First-principles data

Rb₃Sc(OH)₆ [R3̄c] by DFT-r2SCAN => energy above the hull (EAH) 10 meV per atom, crystal binding energy relative to isolated atoms 4.05 eV/atom, density 3.14 g/cm³
Rb₂TcBr₅Cl [I4mm] by r2SCAN+rVV10 => AFM–PM transition temperature T_N 11 K, magnetic transition temperature from mean-field theory (MFT) 27 K, θ_CW -70 K, magnon band width 8.4 meV, maximum magnon velocity v_max 6.6 km s⁻¹
Y2MnIr4Ga3 [P-4m2] by DFT-r2SCAN => shear elastic modulus 33.3 GPa, Young's modulus of elasticity 92.9 GPa, lateral contraction ratio ν 0.40, density 11.2 g/cm³, bulk modulus 149 GPa, elastic anisotropy index Aᵁ 0.77
Y₃Mg₂CrS₈ [R3̄m] by DFT-r2SCAN => n-type DOS effective mass 0.99 m_0, 300 K effective density of conduction-band states N_C 2.5e+19 cm⁻³, ΔE to next CB (same spin) 0.30 eV, m_h* 1.6 m_0, hole DOS effective mass 2.4 m_0, valence band effective density of states N_v at 300 K 9.4e+19 cm⁻³
Zn₂Cr₃O₈ [P1̄] by r2SCAN+U => elastic constant C44 29.3 GPa, elastic constant C55 31.5 GPa, elastic constant C66 97.3 GPa, elastic constant C14 -3.7 GPa, elastic constant C15 2.8 GPa, elastic constant C16 -9.3 GPa
Ag4Zn4In [I4/mmm] by DFT-r2SCAN => spectral width of the indefinite-permittivity range 0.00 eV, average interband ε₂ between 800 and 2500 nm 30
Cu₃Ta₁₄S₂₄ [P1] by DFT-r2SCAN => N(E_F) including spin-orbit coupling 0.24 per eV per atom, cohesive energy with SOC 5.73 eV/atom
CaMn₂P₂ [P3̄m1] by r2SCAN shifted to the HSE06 gap => refractive index n (λ → ∞) 3.18, electronic dielectric constant 10.1, real part of the complex refractive index at 589 nm 4.10, long-wavelength refractive-index anisotropy 0.028, birefringence Δn at 589 nm 0.693, direct absorption onset at α = 1 μm⁻¹ 1.75 eV
CdTlSb [Pnma] by r2SCAN+rVV10 => interband part of Im ε(ω) at a photon energy of 0.5 eV 0.79, interband part of Im ε(ω) at a photon energy of 0.75 eV 7.5, interband part of Im ε(ω) at a photon energy of 1 eV 20, interband part of Im ε(ω) at a photon energy of 1.25 eV 37, interband part of Im ε(ω) at a photon energy of 1.5 eV 33, interband part of Im ε(ω) at a photon energy of 2 eV 32
LaMnC₂ [Amm2] by DFT-r2SCAN => unscreened intraband plasma energy 2.47 eV, smallest principal value of unscreened ħω_p 1.78 eV, first (lowest) plasmon energy 13.57 eV, interband threshold energy E_ib 0.55 eV, fraction of incident sunlight absorbed by an opaque specimen 59 %, visible transmittance T_vis at a film thickness of 10 nm 28 %
Sn₂SiSe₄ [P2₁/m] by r2SCAN+rVV10 shifted to the HSE06 gap => refractive index at 589 nm nearly normal to the bc plane 3.55, refractive index at 589 nm at 4° to the c axis 3.78, refractive index along the b axis at 589 nm 4.14
LiSbBr₄ [P2/m] by r2SCAN+rVV10 shifted to the HSE06 gap => refractive index at 589 nm at 32° to the c axis 2.41, refractive index along the b axis at 589 nm 2.49, principal refractive index at 589 nm (13° from a) 2.51
V₃WMo₄ [P4/mmm] by DFT-r2SCAN => bulk resistivity times mean free path along the axis where the product is largest 7.80 ×10⁻¹⁶ Ω m²
BaSn₃Ge [Cm] by DFT-r2SCAN => interband part of Im ε(ω) at a photon energy of 0.5 eV 79, interband part of Im ε(ω) at a photon energy of 0.75 eV 69, interband part of Im ε(ω) at a photon energy of 1 eV 39, interband part of Im ε(ω) at a photon energy of 1.25 eV 36, interband part of Im ε(ω) at a photon energy of 1.5 eV 24, interband part of Im ε(ω) at a photon energy of 2 eV 22
omega-Fe by DFT-r2SCAN => interband part of Im ε(ω) at a photon energy of 0.5 eV 29, interband part of Im ε(ω) at a photon energy of 0.75 eV 30, interband part of Im ε(ω) at a photon energy of 1 eV 17, interband part of Im ε(ω) at a photon energy of 1.25 eV 15, interband part of Im ε(ω) at a photon energy of 1.5 eV 15, interband part of Im ε(ω) at a photon energy of 2 eV 21
Ba₂CaSn₂ [C2/m] by DFT-r2SCAN => calculated band gap 0.0 eV
Sr₂PdSn₂O₈ [C2/m] by DFT-r2SCAN => elastic constant C44 62.6 GPa, elastic constant C55 50.3 GPa, elastic constant C66 25.1 GPa, elastic constant C15 0.1 GPa, elastic constant C25 -9.1 GPa, elastic constant C35 -18.8 GPa
Li₂SO₄·H₂O [P2₁] by DFT-r2SCAN => shear elastic modulus 20.1 GPa, Young's modulus of elasticity 49.4 GPa, lateral contraction ratio ν 0.23, density 2.08 g/cm³, bulk modulus 30.6 GPa, elastic anisotropy index Aᵁ 0.34; vs expt.: density 2.06 g/cm³ (given as specific gravity), bulk modulus 25.4 GPa (single crystal, 298 K, Reuss value from measured single-crystal elastic constants)
Mg2In2Bi [P4/mbm] by r2SCAN+rVV10 => interband part of Im ε(ω) at a photon energy of 0.5 eV 190, interband part of Im ε(ω) at a photon energy of 0.75 eV 112, interband part of Im ε(ω) at a photon energy of 1 eV 72, interband part of Im ε(ω) at a photon energy of 1.25 eV 43, interband part of Im ε(ω) at a photon energy of 1.5 eV 31, interband part of Im ε(ω) at a photon energy of 2 eV 14
Nb₂RuPd₆ [C2/m] by DFT-r2SCAN => bulk resistivity times mean free path along the axis where the product is largest 16.6 ×10⁻¹⁶ Ω m²
Ba7Pt(BO3)6 [R-3] by DFT-r2SCAN => n-type DOS effective mass 32 m_0, 300 K effective density of conduction-band states N_C 4.5e+21 cm⁻³, CB1–CB2 separation 0.00 eV, m_h* 15 m_0, hole DOS effective mass 19 m_0, valence band effective density of states N_v at 300 K 2e+21 cm⁻³
CsCaPdF₆ [Imma] by r2SCAN shifted to the HSE06 gap => refractive index n (λ → ∞) 1.66, electronic dielectric constant 2.75, real part of the complex refractive index at 589 nm 1.73, long-wavelength refractive-index anisotropy 0.143, birefringence Δn at 589 nm 0.277, Abbe coefficient 8.3
Sc5NiAg4 [P4/mmm] by DFT-r2SCAN => elastic constant C11 129 GPa, elastic constant C12 71.4 GPa, elastic constant C13 79.2 GPa, elastic constant C33 123 GPa, elastic constant C44 44.4 GPa, elastic constant C66 39.0 GPa
Sr₂CoSbO₆ [P2₁/c] by r2SCAN+U => electron effective mass m_e* at 2° from the (001) normal 5.4 m_0, m_e*[010] 24 m_0, electron m* at 2° relative to the a axis 32 m_0